We ran r2SCAN+U+V (U and V by linear response) on Cr₃BiSe₆ (No. 12) (element: Cr) and found that its largest moment of an atom by r2SCAN+U+V is 3.35 μB.